Li3Ag2Cu [Amm2] by hybrid DFT (HSE06) → calculated bandgap energy 0.0 eV
Ca2ScTaO6 [P4/mmm] by BLYP → calculated bandgap energy 2.1 eV
Ta₂RhPt [Cmmm] by TPSS → calculated bandgap energy 0.0 eV
HfTi₂C₂ [P3m1] by DFT (r2SCAN) → calculated bandgap energy 0.0 eV
Ba₂TlSbO₆ [P4/mmm], P4/mmm configuration, 33% heteroatomic pairs by PBE0 (remark: doubtful: the k-points may have missed a band edge, or a crossing of bands) → calculated bandgap energy 0.3 eV
MoSi₄C₅ [R3m] by PBEsol+DMFT → calculated bandgap energy 0.0 eV
Zr₃TaNb₈ [R3m], +1% biaxial strain in (101̄0), no Poisson relaxation by DFT (r2SCAN) → calculated bandgap energy 0.0 eV
FeTlAl [I4mm] by DFT (r2SCAN) → calculated bandgap energy 0.0 eV
Sc₅Ag₄Sn [P4/mmm] by r2SCAN+SOC → calculated bandgap energy 0.0 eV
MgCuInTe3 [Cm] by B1WC → calculated bandgap energy 1.4 eV
Mg₂RhAl₃ [R3̄m] by hybrid DFT (HSE06) → calculated bandgap energy 0.0 eV
LaGdNi₄Ga₂ [P6̄m2] by hybrid DFT (HSE06) → calculated bandgap energy 0.0 eV